First-principles data

W4Si3Ge5 in Imm2, No. 44, external pressure of 15 GPa by BEEF-vdW → electronic DOS in a window of about ±0.4 eV centered on the Fermi energy 0.198 states/eV per atom
Mg3Cd3Se2Te4 in P3m1, No. 156, under biaxial strain of +0.5% in the (0001) plane by DFT (r2SCAN) (remark: without LO-TO splitting) → maximum zone-center phonon frequency (no LO-TO splitting) 301 cm-1